* BaCaTi2O6 (Amm2): DFT-r2SCAN (remark: signs depend on the cell's orientation) second-order NLO tensor element d31 12.9 pm/V, second-order NLO tensor element d32 12.4 pm/V, second-order NLO tensor element d33 -0.97 pm/V
* trigonal NaDy(SO₄)₂·H₂O (P3₁21, #152): DFT-r2SCAN (remark: signs depend on the cell's orientation) second-order NLO tensor element d11 0.01 pm/V
* tetragonal calcium aluminum tungsten oxide Ca₄Al₆WO₁₆ (I4̄, #82): DFT-r2SCAN (remark: signs depend on the cell's orientation) second-order NLO tensor element d31 0.54 pm/V, second-order NLO tensor element d14 -0.01 pm/V
* triclinic Ag₂BaGeSeS₃ (P1, #1): DFT-r2SCAN (remark: signs depend on the cell's orientation) second-order NLO tensor element d32 1.84 pm/V, second-order NLO tensor element d33 -1.72 pm/V, second-order NLO tensor element d14 -0.43 pm/V, second-order NLO tensor element d16 0.38 pm/V
* cubic Si₃As₄ (P4̄3m, #215): DFT-r2SCAN (remark: signs depend on the cell's orientation) second-order NLO tensor element d14 183 pm/V
* monoclinic Ga₄GeS₇ (Pc, #7): DFT-r2SCAN (remark: signs depend on the cell's orientation) second-order NLO tensor element d33 7.18 pm/V, second-order NLO tensor element d31 -5.47 pm/V, second-order NLO tensor element d32 -4.12 pm/V, second-order NLO tensor element d11 1.39 pm/V, second-order NLO tensor element d13 0.54 pm/V, second-order NLO tensor element d12 0.24 pm/V
* Mg3Ga2S6 (R3): DFT-r2SCAN (remark: signs depend on the cell's orientation) second-order NLO tensor element d11 8.78 pm/V, second-order NLO tensor element d33 3.20 pm/V, second-order NLO tensor element d31 -2.63 pm/V, second-order NLO tensor element d22 -0.03 pm/V
* monoclinic ordered Sr₀.₂₅Ca₀.₇₅SnO₃ (Pm, #6): DFT-r2SCAN (remark: signs depend on the cell's orientation) second-order NLO tensor element d32 -0.37 pm/V, second-order NLO tensor element d11 0.31 pm/V, second-order NLO tensor element d33 -0.23 pm/V, second-order NLO tensor element d31 -0.21 pm/V, second-order NLO tensor element d13 -0.04 pm/V, second-order NLO tensor element d12 -0.03 pm/V
* rhombohedral bismuth magnesium oxide BiMgO₃ (R3, #146): DFT-r2SCAN (remark: signs depend on the cell's orientation) second-order NLO tensor element d11 10.3 pm/V, second-order NLO tensor element d33 10.2 pm/V, second-order NLO tensor element d31 -7.03 pm/V, second-order NLO tensor element d22 1.23 pm/V
* Sr4SnS5 (I4): DFT-r2SCAN (remark: signs depend on the cell's orientation) second-order NLO tensor element d33 11.7 pm/V, second-order NLO tensor element d31 3.80 pm/V
* monoclinic C₈H₆CdClN₃O₃S (P2₁, #4): DFT-r2SCAN (remark: signs depend on the cell's orientation) second-order NLO tensor element d22 0.56 pm/V, second-order NLO tensor element d23 0.21 pm/V, second-order NLO tensor element d14 0.13 pm/V, second-order NLO tensor element d16 0.08 pm/V
* orthorhombic BeSiN2 (Pna21): DFT-r2SCAN (remark: signs depend on the cell's orientation) second-order NLO tensor element d31 -1.09 pm/V, second-order NLO tensor element d32 -1.02 pm/V, second-order NLO tensor element d33 -0.44 pm/V
* monoclinic BeGeAsP (Cc, #9): DFT-r2SCAN (remark: signs depend on the cell's orientation) second-order NLO tensor element d31 -39.1 pm/V, second-order NLO tensor element d32 39.0 pm/V, second-order NLO tensor element d11 19.6 pm/V, second-order NLO tensor element d12 -2.56 pm/V, second-order NLO tensor element d13 2.27 pm/V, second-order NLO tensor element d33 0.30 pm/V
* trigonal MgY₆Si₂S₁₄ (P3, #143): DFT-r2SCAN (remark: signs depend on the cell's orientation) second-order NLO tensor element d33 -3.86 pm/V, second-order NLO tensor element d22 -0.23 pm/V, second-order NLO tensor element d11 -0.20 pm/V, second-order NLO tensor element d31 -0.18 pm/V
* triclinic lanthanum zirconium oxide La₄Zr₃O₁₂ (P1, #1): DFT-r2SCAN (remark: signs depend on the cell's orientation) second-order NLO tensor element d14 0.35 pm/V, second-order NLO tensor element d23 0.34 pm/V, second-order NLO tensor element d13 0.10 pm/V, second-order NLO tensor element d32 -0.04 pm/V
* MgCd2ZnTe4 (I-4): DFT-r2SCAN (remark: signs depend on the cell's orientation) second-order NLO tensor element d14 -41.4 pm/V, second-order NLO tensor element d31 -1.28 pm/V